DFT results

Formula	Functional	Remark	Result
FeAs2(101) [Pnnm] covered by ThN(100) [Fm-3m]	r2SCAN+rVV10 with HSE06 band edges	this method failed a lab check: a barrier's change between two metals on one substrate	n-type SBH 0.85 eV; p-type SBH 0.47 eV
MoP on Ga2AsSb(001)	r2SCAN with HSE06 band edges	this method failed its lab check	n-type SBH 0.28 eV; p-type SBH 0.13 eV
YZn12 contact to ZnO(10-10)	r2SCAN with HSE06 band edges	this method failed its lab check	n-type SBH -0.31 eV; p-type SBH 2.81 eV
NaF(001) (rock salt type)–Zr(0001) interface	r2SCAN+rVV10	-	vertical distance across the interface 2.49 Å
AlAs(110) [F-43m] on a La2TiO5(001) [Pnma] substrate	r2SCAN+rVV10	-	work of separation (WoS) 1.79 J m⁻²; shortest film–substrate distance 1.75 Å; interfacial dipole energy 2.55 eV
CuGa2 on InGaP2(001)	DFT (r2SCAN)	-	interface energy 0.69 J m⁻²
I-4 Ni3P(100) on Pbcn Rh2S3(100)	r2SCAN+rVV10	this method failed a lab check: work of separation	work of separation (WoS) 2.25 J m⁻²
MgGeP2(101) [I-42d]/AgAlS2(101) [I-42d] heterointerface, coincidence cell 2	hybrid DFT (HSE06)	this method missed its lab check	valence band discontinuity ΔE_v (positive if higher in the film) 0.35 eV; conduction band discontinuity ΔE_c (positive if higher in the film) -0.75 eV
Ca contact to Ge(111)	r2SCAN with HSE06 band edges	-	n-type SBH 0.63 eV; p-type SBH 0.02 eV
NbGa3 on Ge(001)	DFT (r2SCAN)	-	interface energy 1.05 J m⁻²
R-3m KPrTe2(10-14) on P-4m2 Ga2AsP(100) [zincblende (110)]	r2SCAN+rVV10	-	work of separation (WoS) 0.41 J m⁻²; shortest film–substrate distance 2.51 Å; interfacial dipole energy -0.74 eV
YF3(010) [Pnma] on a Mo2N(001) [I4_1/amd] substrate	r2SCAN+rVV10	an idealized interface; this method failed its lab check	clamped-ion interfacial 1/C -1.0 m²/F; additional equivalent oxide thickness (EOT) with clamped ions -0.4 Å
interface between crystalline MoZrN2 and ZrO2	r2SCAN with HSE06 band edges	a learned potential made the glass; doubtful	p-type SBH 4.114 eV
crystalline Nb3Hf on amorphous Al2O3 with 2 O/nm² between them	DFT (r2SCAN)	a learned potential made the glass	vacuum WF of the gate electrode with the dielectric removed 4.394 eV; unrelaxed work of separation 2.754 J m⁻²
GeSe(100) [Pnma] on a WSe2(0001) [P6_3/mmc] substrate	r2SCAN+rVV10	-	work of separation (WoS) 0.41 J m⁻²; shortest film–substrate distance 3.44 Å; interfacial dipole energy 0.05 eV
Al0.875Ga0.125Sb/AlSb on GaSb(001)	HSE06 with spin–orbit coupling	-	conduction band discontinuity ΔE_c (positive if higher in the second layer) 0.003 eV; valence band discontinuity ΔE_v (positive if higher in the first layer) 0.059 eV; calculated bandgap of the first layer 1.394 eV; calculated bandgap of the second layer 1.456 eV